Computed values

We ran DD-PBE0 on HSE06 geometries on interstitial Os in diamond cubic Si (Fd-3m) (charge -1, spin 1/2, about D2d symmetry, nucleus: Si with 4 Si at 2.35 to 2.36 Å, 5.95 Å from the atom with the most spin, mean of 4 alike) and found that its spin density integrated over the atom's Voronoi cell is -0.001 electrons.